According to DFT (PBEsol), Bi at the Σ13 (320)[001] symmetric tilt grain boundary in fcc Cu (one solute atom per 0.69 nm²) (remark: the same calculation in r2SCAN missed its lab check) has a solute segregation energy to the lowest-energy site from a substitutional site in bulk Cu (negative if bound) of -1.47 eV.